Cu₂ZnGeTe₄ (I4̄, No. 82), Ta_Cu (site 2 of 2), substituted fraction x = 1/8
functional: DFT (r2SCAN)
remark: doubtful: the moment doesn't fit the electron count, so bands are partly filled on this k-mesh
M_tot per cell: 0.666 Bohr magnetons
largest local magnetic moment (spin contribution): 0.406 Bohr magnetons

antifluorite Mg₂Si, Zr_Mg, dopant: Zr, 2.5%
functional: DFT-PBEsol
remark: doubtful
M_tot per cell: 0.306 Bohr magnetons
largest local magnetic moment (spin contribution): 0.048 Bohr magnetons

BaSn2F5I (Pmma), neutral F vacancy (site 2 of 3), 36-atom cell
functional: AM05
M_tot per cell: 1 Bohr magnetons
largest local magnetic moment (spin contribution): 0.325 Bohr magnetons

2H-CuAlO2 (P63/mmc), Fe substituting for Cu, 1 in 8
functional: vdW-DF-cx+U+SOC
M_tot per cell: 2.999 Bohr magnetons
largest local magnetic moment (spin contribution): 3.121 Bohr magnetons
largest single-atom μ_orb (magnitude): 1.749 Bohr magnetons

TiSnS₄ (P222₁, No. 17), Al_Sn, substituted fraction x = 1/4
functional: PBEsol+SOC
M_tot per cell: 0.999 Bohr magnetons
largest local magnetic moment (spin contribution): 0.272 Bohr magnetons
largest single-atom μ_orb (magnitude): 0.002 Bohr magnetons

monoclinic Ba₂BiTaO₆, Ru_Bi, substituted fraction x = 1/4
functional: vdW-DF-cx
M_tot per cell: 0.997 Bohr magnetons
largest local magnetic moment (spin contribution): 0.702 Bohr magnetons

Cs₂BrClF₂ (I4mm, No. 107), neutral V_F (next to 1 Cl and 5 Cs), calculated in a cell of 30 atoms
functional: AM05
M_tot per cell: 1 Bohr magnetons
largest local magnetic moment (spin contribution): 0.587 Bohr magnetons

BaSbH (P1, No. 1), Ge_Sb (7-fold site), substituted fraction x = 1/12
functional: SOGGA11-X
M_tot per cell: 1 Bohr magnetons
largest local magnetic moment (spin contribution): 0.254 Bohr magnetons